DFT results

compound & space group & method & formation energy per atom [eV per atom] & lab value \\
\hline
Bi2Ru2O7 & Fd-3m & DFT (PBEsol) & -1.19 & - \\
YbIBr & I4/m, tetragonal & r²SCAN+rVV10 & -1.93 & - \\
antiperovskite Mn$_3$CuN & Pm-3m, cubic & DFT (PBE) & -0.14 & - \\
K2Pb2BiSb & P3m1 & r2SCAN meta-GGA & -0.40 & - \\
ScMn$_4$P$_2$ & P4$_2$/mnm, tetragonal & r2SCAN meta-GGA & -0.70 & - \\
AuVS2 & P63/mmc & DFT (PBE) & -0.73 & - \\
KCuVO$_4$ & I-4, tetragonal & r2SCAN meta-GGA & -1.99 & - \\
δ-ZrH2 & Fm-3m & DFT (PBE) & -0.56 & ZrH2 (I4/mmm): formation enthalpy -169 kJ/mol, or -0.5839 eV/atom (single crystal, 298 K) \\